{"compound": "reaction chd* → cyclo[CH2CHCHCHCHCH]* + H* on Mo(110) precovered with 2.3 (Cp) per nm²", "system": "1.75 nm² cell, chd: 1,3-cyclohexadiene", "method": "optB88-vdW//rev-vdW-DF2", "remark": "the same calculation in rev-vdW-DF2 missed its lab check on clean surfaces' barriers; the clean surface's cell may differ in width", "ΔE_TS relative to the clean surface (gas-phase reference for both) [eV]": 0.32}
{"compound": "cubic Al3InAs4", "space_group": "P-43m, cubic", "system": "Cd_In center, atomically ordered alloy, each species in equilibrium with its pure elemental phase", "method": "r2SCAN with HSE06 band edges", "remark": "not checked against measurements", "midgap formation energy [eV]": 0.59, "most stable charge state with the Fermi level at midgap [e]": -1}
{"compound": "the gas-phase dissociative ionization e⁻ + La(NH2)(NMe2)2 → La(NMe2)2⁺ + NH2 + 2 e⁻", "method": "PBE0-D3(BJ)//ωB97X-D3(BJ)", "remark": "not checked against measurements", "0 K thermochemical threshold energy [eV]": 8.46}
{"compound": "SiH2CH3 on Si-terminated tetragonal WSi2(112) with 8.0 preadsorbed Cl atoms per nm²", "system": "slab cell with a surface area of 1.24 nm²", "method": "rev-vdW-DF2", "remark": "the surface itself rearranges; the layer rearranges into a higher form than its reference, and a lower one may exist; the layer has a lower arrangement that the search missed; may include a further rebuilding of the surface", "shortest Si(adsorbate)–Si(surface) bond length [Å]": 2.40, "d(C–H) in the adsorbate [Å]": 1.10, "d(C–Si) in the adsorbate [Å]": 1.87, "d(Si–H) in the adsorbate [Å]": 1.49}
{"compound": "oxygen vacancy near the HfO2/Si(001) interface", "system": "1.1 Å into the amorphous HfO2 from interface 1, the upper (001) face of Si against HfO2, total charge +2, reaction: H in the O vacancy + H on a nearby anion → the vacancy + H2", "method": "r2SCAN + harmonic transition-state theory", "remark": "one path at one site in one model; the H2 is bound to the site; only H's modes are counted, with one too many at the saddle; no tunnelling; not checked against measurements", "k_H/k_D for the forward reaction at 125 °C": 2.1, "k_H/k_D for the forward reaction at 400 °C": 1.5}
{"compound": "oxygen vacancy near the SiO2/Si(111) interface", "system": "depth 1.9 Å from interface 1 into amorphous SiO2, site bonded to 2 Si, E_F at VBM(Si), relative to gas-phase O2 molecules", "method": "r2SCAN", "remark": "one site in one model; not checked against measurements", "ΔH_f (q = 0) [eV]": 5.18}
{"compound": "hexagonal niobium disilicide", "space_group": "P6222, hexagonal", "system": "vacancy-mediated migration of Pt, Nb-substitutional, in a pair with V_Nb, rich limits at Δμ_i = 0 or zero vacancy formation energy, whichever is reached first, without other compounds", "method": "optB86b-vdW on r2SCAN geometries", "remark": "the same calculation in r2SCAN missed its lab check; an upper bound; diffusion in real samples may be far faster", "activation energy of diffusion with equilibrium vacancies, Nb-rich [eV]": 8.02, "activation energy of diffusion with equilibrium vacancies, Si-rich [eV]": 6.42}
{"compound": "SiC (4H polytype, (11-20) face, H-covered)", "system": "neutral S atom on C's site, A_cell = 1.07 nm²", "method": "r2SCAN+rVV10", "remark": "includes a rearrangement of the surface", "Hirshfeld charge of the S atom (in the fourth atomic layer) [e]": 0.07}
{"compound": "Sn at the coincidence boundary between Cu (001) and TiN (001)", "system": "most open Cu site substituted (one solute per 0.83 nm²), 13:9 commensurate cells, misorientation 33.7°, TiN strains 1.5% and 1.5%", "method": "r2SCAN", "remark": "not checked against measurements; an idealized interface, with no sites tried inside the TiN", "segregation energy from substitutional solution in bulk copper (negative when the solute is bound) [eV]": -0.80}
{"compound": "an extra Sb atom in phosphosilicate glass with one P to eight Si", "system": "charge +3, Fermi level at mid-gap, mean over cells' lowest sites", "method": "r2SCAN", "remark": "not checked against measurements; the glass is a bond-switching model", "E_sol (ref. bulk Sb) [eV]": 6.15, "incorporation energy relative to an isolated Sb atom [eV]": 3.61}
{"compound": "amorphous In-Ga-Zn oxide (In:Ga:Zn = 3:1:1)", "system": "O atom (bonded to 4 In; 3.64 Å from the defect) at an O vacancy (charge +2; the missing O was bonded to 2 In and 2 Zn; nearest metals In at 2.0 Å, In at 2.2 Å, Zn at 2.6 Å, Zn at 2.9 Å and Zn at 3.1 Å)", "method": "HSE06 on r2SCAN geometries", "remark": "such values missed their lab check; a learned potential made the glass; includes a lasting rearrangement of the glass", "¹⁷O quadrupole coupling constant (C_Q) [MHz]": -2.94}
{"compound": "the aqueous cleavage of the In-N bond of In(OH)2(H2O)-NHIn(OH)2(H2O) (a cluster model of InN) by HF", "system": "3 further explicit waters, etchant at 1 mol/L, a path on which the metal first binds the new group", "method": "r2SCAN-D4/SMD//B3LYP-D4", "remark": "this method missed its lab check; the metal has fewer neighbors than in many solids, so may react far more easily than its film; the metal may hold too few waters; ωB97M-V's barriers on metals are below measured ones; forms with a further bridge, which can be much lower, were left out", "Gibbs free energy barrier at 25 °C (largest rise from the reactants or any preceding minimum) [kJ/mol]": 53.4, "log10 of the per-bond transition state theory rate in s⁻¹ at 25 °C in 1 M etchant": 3.4}